{"formula": "clean AlN(10-10) surface", "case": "ordered monolayer of the sulfonic acid C12H26O3S (R-SO3H → RSO3* + H*, R = dodecyl, H* on a surface anion), grafting density 2.59 molecules/nm², 2 per simulation cell", "xc": "rev-vdW-DF2", "remark": "this kind of calculation missed its lab check; such changes were mostly too negative", "work function shift ΔΦ on coating (vacuum-level step, excluding band bending) [eV]": -0.31}
{"formula": "non-crystalline In–Ga–Zn oxide with [In]:[Ga]:[Zn] = 1:4:1", "case": "O atom (bonded to 2 Ga and 2 Zn; 2.60 Å from the defect) at interstitial H (charge -1; as H on metal; nearest metals Ga at 1.6 Å, Zn at 1.8 Å, Ga at 2.8 Å, Ga at 2.9 Å and Ga at 3.0 Å)", "xc": "r²SCAN", "remark": "such values missed their lab check; a learned potential made the glass; usually not the lowest form at this charge", "¹⁷O NMR quadrupolar coupling parameter C_Q [MHz]": 3.92, "quadrupolar asymmetry parameter η_Q": 0.27}
{"formula": "Ru_Al substitution at the Σ3 (111)[1-10] STGB in CsCl-type NiAl", "case": "solute coverage of 1.76 nm⁻²", "xc": "r²SCAN", "remark": "not checked against measurements", "lowest segregation energy relative to the same kind of site in bulk NiAl (negative if bound) [eV]": -0.62}
{"formula": "monoclinic HfO2", "sg": "P21/c", "case": "Mg on Hf's site next to Nb on Hf's site, in its lowest form at each charge", "xc": "DD-r2SCAN", "remark": "not checked against measurements", "lowest of the three principal elastic dipole components, charge -1, Fermi level pinned to the VBM (positive = lattice dilation) [eV]": -9.0, "middle principal elastic dipole moment at charge -1, Fermi level at VBM (sign convention: positive expands the crystal) [eV]": -5.0, "largest principal value of the elastic dipole tensor in charge state -1 with the Fermi level at the VBM (positive for lattice expansion) [eV]": -1.5}
{"formula": "amorphous In-Zn oxide (In:Zn = 5:1)", "case": "O atom (bonded to 3 In and 1 Zn; 3.86 Å from the defect) at interstitial H (charge +1; as a hydroxyl; nearest metals Zn at 2.5 Å, In at 2.6 Å, In at 2.6 Å, In at 3.0 Å and Zn at 3.2 Å)", "xc": "r²SCAN", "remark": "not checked against measurements; a learned potential made the glass; without the cell's charged background, about 0.2 eV higher per unit of positive charge; with the core hole its sign may differ", "initial-state O 1s core-level binding energy shift relative to the O average in the defect-free film [eV]": -0.06, "ΔE_B(O 1s, initial state) with respect to the same site in the defect-free cell [eV]": 0.11}
{"formula": "(110) superlattice composed of the perovskites BaTiO3 and BaSnO3", "case": "2 and 2 cation planes in turn, stress-free, space group Pma2, pseudocubic axes a ≤ b, single domain at 0 K and fixed strain", "xc": "GGA-PBEsol", "remark": "the same calculation in r2SCAN+rVV10 missed its lab check; the cell is polar, so this may be a frozen ferroelectric's response", "dielectric constant κ normal to the layers, averaged over the field range ±1 MV/cm": 36.2, "out-of-plane ΔP at E = 1 MV/cm [μC/cm²]": 3.12, "stored energy density at an out-of-plane field of 1 MV/cm [J/cm³]": 1.56}
{"formula": "β-Si3N4", "sg": "P63/m, No. 176", "case": "Ir_Si, net charge -1, S = 1 spin state, roughly Cs-symmetric", "xc": "PBEsol on HSE06 geometries", "remark": "the ground state is unsure", "net unpaired spin on all iridium atoms combined [electrons]": 1.07, "net unpaired spin on all nitrogen atoms combined [electrons]": 0.75, "net unpaired spin on all silicon atoms combined [electrons]": 0.17}
{"formula": "non-crystalline In–Ga–Zn oxide with [In]:[Ga]:[Zn] = 4:1:1", "case": "H atom (neighbours Zn at 1.75 Å (which has 3 O), In at 1.84 Å (5 O); nearest O at 2.51 and 2.82 Å) at interstitial H (charge -1; as H on metal; nearest metals Zn at 1.8 Å, In at 1.8 Å, Zn at 3.2 Å, Ga at 3.4 Å and Ga at 3.7 Å)", "xc": "HSE06 on r2SCAN geometries", "remark": "such values missed their lab check, which had only other elements; a learned potential made the glass; usually not the lowest form at this charge; includes a lasting rearrangement of the glass", "²H quadrupole coupling C_Q (eQV_zz/h) [MHz]": 0.067, "quadrupolar asymmetry parameter η_Q": 0.21}
{"formula": "gas-phase dissociative electron attachment e⁻ + Sc(NH2)(OEt)2 → Sc(NH2)(OEt)⁻ + OEt", "xc": "B2GP-PLYP-D3(BJ)//ωB97X-D3(BJ)", "remark": "not checked against measurements; a structure keeps a stray imaginary mode", "thermochemical threshold E_th(0 K) [eV]": 4.43}
{"formula": "CoCl2 adsorbed on Co/Si-terminated CoSi(100) precovered with 13.7 Si per nm²", "case": "1.17 nm² cell", "xc": "optB88-vdW//rev-vdW-DF2", "remark": "the same calculation in rev-vdW-DF2 missed its lab check on clean surfaces; it may split as it lands", "adsorption energy (negative values indicate binding) [eV]": -3.58, "adsorption energy penalty vs. the clean surface (positive = weaker binding) [eV]": 0.27}
{"formula": "a shorted capacitor of tetragonal (P4mm) PbZr0.5Ti0.5O3 (001) between V(001) electrodes", "case": "16 cation planes thick, ending in (Zr,Ti)O2 below and PbO above, ordered alloy, bcc V strained to fit the film, single domain, at the top electrode", "xc": "r2SCAN+rVV10", "remark": "this method missed its lab check; the electrode is strained by up to 5.3%; a band edge is near the Fermi level in r2SCAN+rVV10, so carriers may spill into the film; an interface reacted; carriers spilled into the film in r2SCAN+rVV10, so barriers and fields reflect a pinned band edge, not the interface; includes any change in the interface's bonding", "switching-induced shift of the electron injection barrier (P away from minus toward the electrode) [eV]": 0.61, "effective screening length λ [Å]": 0.034}
{"formula": "interstitial H atom close to the interface of a-Al2O3 with bixbyite-type In2O3(001)", "case": "2.6 Å into the bixbyite In2O3 from interface 2, bonded to 1 O at charge +1, bonded to 1 In at charge -1, Fermi level at the VBM of bixbyite In2O3, against H2 molecules", "xc": "HSE", "remark": "one site in one model; not checked against measurements", "formation energy for a defect charge of +1 [eV]": -2.78, "formation energy for a defect charge of 0 [eV]": 2.65, "formation energy for a defect charge of -1 [eV]": 4.83}